DFT results

Ti6MoIr [I4/mmm, No. 139] | r²SCAN | formation energy per atom -0.30 eV per atom
CaLaTe2 [Pmmn, No. 59] | GGA-PBE | formation energy per atom -1.59 eV per atom
Ba2LuNbO6 [C2/m, No. 12] | DD-r2SCANH with spin-orbit coupling | computed bandgap energy 5.35 eV
Ce2O3 [P-3m1] | r2SCAN+U | total magnetic moment per atom 0.00 μB per atom
KRe2N5 [R-3m] | r2SCAN+rVV10 | formation energy per atom 0.07 eV per atom
BAsO3 [R3, No. 146] | r²SCAN | mean atomic volume 32.0 A^3/atom
1T-Gd2CCl2 [P-3m1] | r2SCAN+rVV10 | formation energy per atom -1.76 eV per atom
BiB3S6 [P63/m, No. 176] | HSE06+D3 | mean atomic volume 22.9 A^3/atom